First-principles data

| Crystal | Case | Functional | Remark | Result |
|---|---|---|---|---|
| 6-atom In cluster on Ru(0001), with a full layer of H in fcc hollows | lowest-lying isomer found, unreacted with the support | RPBE | the same calculation in r2SCAN+rVV10 missed its lab check; a larger cell may hold a lower, longer shape | energy gain per atom on clustering of isolated adatoms (positive if clustering is favourable) -0.09 eV; E_detach (one atom to an isolated adatom) -0.22 eV; binding energy per atom relative to free atoms (positive = bound) 1.81 eV; fragmentation energy into adsorbed clusters of 4 and 2 atoms -0.24 eV; fragmentation energy into adsorbed clusters of 3 and 3 atoms -0.29 eV |
| Mo_2 cluster on α-cristobalite SiO2(101) (4.9 NH2/nm²) | lowest-lying isomer found, unreacted with the support | r2SCAN+rVV10 | this method missed its lab check; may include a change of the surface itself; the surface is metastable, as it has a lower form | energy gain per atom on clustering of isolated adatoms (positive if clustering is favourable) 1.42 eV; E_detach (one atom to an isolated adatom) 2.84 eV; formation energy per atom relative to the bulk metal 4.04 eV; binding energy per atom relative to free atoms (positive = bound) 1.95 eV |
| Al_5 cluster on the clean TiN(100) surface | lowest-lying isomer found, unreacted with the support | r2SCAN+rVV10 | this method missed its lab check; a larger cell may hold a lower, longer shape | energy gain per atom on clustering of isolated adatoms (positive if clustering is favourable) 0.57 eV; E_detach (one atom to an isolated adatom) 0.43 eV; formation energy per atom relative to the bulk metal 0.33 eV; binding energy per atom relative to free atoms (positive = bound) 3.41 eV; fragmentation energy into adsorbed clusters of 3 and 2 atoms 0.67 eV |
| Sb6/H-Si(111), with one H on every top Si atom | lowest-lying isomer found, unreacted with the support | PBEsol | the same calculation in r2SCAN+rVV10 missed its lab check; rests on an intact structure that is metastable against reacting with the surface | energy gain per atom on clustering of isolated adatoms (positive if clustering is favourable) 2.50 eV; E_detach (one atom to an isolated adatom) 3.11 eV; binding energy per atom relative to free atoms (positive = bound) 2.63 eV; fragmentation energy into adsorbed clusters of 4 and 2 atoms 1.52 eV; fragmentation energy into adsorbed clusters of 3 and 3 atoms 3.05 eV |
| Ru_6 cluster on the clean GaN(10-10) surface | lowest-lying isomer found, unreacted with the support | PBEsol | the same calculation in r2SCAN+rVV10 missed its lab check; a larger cell may hold a lower, longer shape; the flat form isn't level | energy gain per atom on clustering of isolated adatoms (positive if clustering is favourable) 1.99 eV; E_detach (one atom to an isolated adatom) 2.72 eV; formation energy per atom relative to the bulk metal 2.12 eV; binding energy per atom relative to free atoms (positive = bound) 5.65 eV; fragmentation energy into adsorbed clusters of 4 and 2 atoms 2.97 eV; fragmentation energy into adsorbed clusters of 3 and 3 atoms 4.92 eV |
| 3-atom Sb cluster on the W(110) surface | lowest-lying isomer found, unreacted with the support | PBEsol | the same calculation in r2SCAN+rVV10 missed its lab check | energy gain per atom on clustering of isolated adatoms (positive if clustering is favourable) -0.13 eV; E_detach (one atom to an isolated adatom) -0.22 eV; binding energy per atom relative to free atoms (positive = bound) 4.92 eV |
| a 4-atom Rh cluster on bare monoclinic HfO2(-111) | lowest form found, unreacted with the surface | rev-vdW-DF2 | the same calculation in r2SCAN+rVV10 missed its lab check; rests on an intact structure that is metastable against reacting with the surface | energy gain per atom on clustering of isolated adatoms (positive if clustering is favourable) 1.16 eV; E_detach (one atom to an isolated adatom) 2.27 eV |
| supported Co_6 cluster on θ-TaN(0001) terminated by a complete NH layer at the next N positions | lowest-lying isomer found, unreacted with the support | PBEsol | the same calculation in r2SCAN+rVV10 missed its lab check; rests on an intact structure that is metastable against reacting with the surface; an idealized termination | energy gain per atom on clustering of isolated adatoms (positive if clustering is favourable) 0.21 eV; E_detach (one atom to an isolated adatom) 0.26 eV; formation energy per atom relative to the bulk metal 2.00 eV; binding energy per atom relative to free atoms (positive = bound) 3.82 eV; fragmentation energy into adsorbed clusters of 4 and 2 atoms 0.90 eV; fragmentation energy into adsorbed clusters of 3 and 3 atoms -2.90 eV |
| 2-atom platinum nucleus on clean WC(0001) (W-terminated) | lowest-lying isomer found, unreacted with the support | r2SCAN+rVV10 | this method missed its lab check | energy gain per atom on clustering of isolated adatoms (positive if clustering is favourable) 0.02 eV; E_detach (one atom to an isolated adatom) 0.05 eV; formation energy per atom relative to the bulk metal -0.61 eV; binding energy per atom relative to free atoms (positive = bound) 6.72 eV |
| supported In_6 cluster on a single layer of MoS2 | lowest-lying isomer found, unreacted with the support | r2SCAN+rVV10 | this method missed its lab check; a larger cell may hold a lower, longer shape | energy gain per atom on clustering of isolated adatoms (positive if clustering is favourable) 0.54 eV; binding energy per atom relative to free atoms (positive = bound) 1.88 eV; fragmentation energy into adsorbed clusters of 4 and 2 atoms 1.25 eV; fragmentation energy into adsorbed clusters of 3 and 3 atoms 1.80 eV |
| supported Ni_4 cluster on a single layer of WSe2 | lowest-lying isomer found, unreacted with the support | rev-vdW-DF2 | the same calculation in r2SCAN+rVV10 missed its lab check; rests on an intact structure that is metastable against reacting with the surface | energy gain per atom on clustering of isolated adatoms (positive if clustering is favourable) 0.16 eV; E_detach (one atom to an isolated adatom) 0.28 eV; formation energy per atom relative to the bulk metal 1.93 eV; fragmentation energy into adsorbed clusters of 2 and 2 atoms 0.63 eV |
| supported Ag_6 cluster on bare α-Al2O3(0001) | lowest-lying isomer found, unreacted with the support | PBEsol | the same calculation in r2SCAN+rVV10 missed its lab check; the flat form isn't level | energy gain per atom on clustering of isolated adatoms (positive if clustering is favourable) 1.47 eV; E_detach (one atom to an isolated adatom) 2.30 eV; formation energy per atom relative to the bulk metal 0.94 eV; binding energy per atom relative to free atoms (positive = bound) 2.15 eV; fragmentation energy into adsorbed clusters of 4 and 2 atoms 1.41 eV; fragmentation energy into adsorbed clusters of 3 and 3 atoms 2.60 eV |
| Cu 3-mer on monolayer hexagonal BN | lowest-lying isomer found, unreacted with the support | rev-vdW-DF2 | the same calculation in r2SCAN+rVV10 missed its lab check | energy gain per atom on clustering of isolated adatoms (positive if clustering is favourable) 1.18 eV; E_detach (one atom to an isolated adatom) 1.22 eV; formation energy per atom relative to the bulk metal 2.06 eV; binding energy per atom relative to free atoms (positive = bound) 1.54 eV |
| a 3-atom Cu cluster on Cu(111) | lowest form found, unreacted with the surface | PBEsol | the same calculation in r2SCAN+rVV10 missed its lab check | energy gain per atom on clustering of isolated adatoms (positive if clustering is favourable) 0.24 eV; E_detach (one atom to an isolated adatom) 0.48 eV; formation energy per atom relative to the bulk metal 0.72 eV; binding energy per atom relative to free atoms (positive = bound) 3.36 eV |
| 5-atom Mo cluster on the Ta(110) surface | lowest-lying isomer found, unreacted with the support | r2SCAN+rVV10 | this method missed its lab check | energy gain per atom on clustering of isolated adatoms (positive if clustering is favourable) 0.50 eV; E_detach (one atom to an isolated adatom) 0.53 eV; formation energy per atom relative to the bulk metal 0.64 eV; binding energy per atom relative to free atoms (positive = bound) 5.35 eV; fragmentation energy into adsorbed clusters of 3 and 2 atoms 0.92 eV |
| supported Ta_4 cluster on a single layer of WS2 | lowest-lying isomer found, unreacted with the support | rev-vdW-DF2 | the same calculation in r2SCAN+rVV10 missed its lab check; rests on an intact structure that is metastable against reacting with the surface | energy gain per atom on clustering of isolated adatoms (positive if clustering is favourable) 2.97 eV; E_detach (one atom to an isolated adatom) 4.26 eV; formation energy per atom relative to the bulk metal 3.04 eV; binding energy per atom relative to free atoms (positive = bound) 5.22 eV |
| Ta_4 cluster on the clean MgO(100) surface | lowest-lying isomer found, unreacted with the support | rev-vdW-DF2 | the same calculation in r2SCAN+rVV10 missed its lab check | energy gain per atom on clustering of isolated adatoms (positive if clustering is favourable) 3.23 eV; E_detach (one atom to an isolated adatom) 5.27 eV; formation energy per atom relative to the bulk metal 3.12 eV; binding energy per atom relative to free atoms (positive = bound) 5.13 eV; fragmentation energy into adsorbed clusters of 2 and 2 atoms 4.67 eV |